{"compound": "In4NP2Sb", "space_group": "Pm", "method": "PET-MAD-S 1.6 (machine-learned potential)", "lowest zone-center optical phonon frequency (negative if imaginary) [cm⁻¹]": 42.54}
{"compound": "AuCrSe4", "space_group": "P2/m", "system": "spins parallel", "method": "DFT-LDA", "V/N [A^3/atom]": 20.6}
{"compound": "Bi4LaO9Sc", "space_group": "Cm", "method": "DFT (PBEsol)", "mean first-shell distance at the Bi site [Å]": 2.472}
{"compound": "V2Sn3S6Se4", "space_group": "P3m1", "method": "r2SCAN+rVV10", "remark": "doubtful: the average over energy may be far from the value at the Fermi level itself, and can even change the other way", "density of states within about 0.4 eV of the Fermi energy [states/eV per atom]": 0.347}
{"compound": "F6MoPb", "space_group": "R-3", "method": "DFT (PBEsol)", "cell parameter a [Å]": 5.808, "cell parameter along the c axis [Å]": 15.34, "ρ_calc [g/cm3]": 4.638, "mean nearest-neighbor separation [Å]": 2.016}
{"compound": "FeIn3Pt12", "space_group": "P4/mmm", "method": "mBEEF", "remark": "doubtful: it includes the strain energy of another functional's geometry", "heat of formation [eV atom⁻¹]": -0.38}
{"compound": "Ag3Ba2Sn3SrY3", "space_group": "Imm2", "method": "r2SCAN meta-GGA", "V/N [A^3/atom]": 29.5}
{"compound": "AlC2V5", "space_group": "P-6m2", "method": "DFT (PBEsol)", "density of states within about 0.2 eV of the Fermi energy [states/eV per atom]": 0.917}